Calculated properties

* tetragonal Fe7 Sn1 (space group I4/mmm): r2SCAN formation energy 0.04 eV/atom
* orthorhombic ordered Si₀.₅Ge₀.₃₇₅Sn₀.₁₂₅ (space group Pmm2), +3% biaxial strain in the (010) plane: GFN1-xTB (tight binding) (remark: without LO-TO splitting) ω_max(Γ) 340 cm-1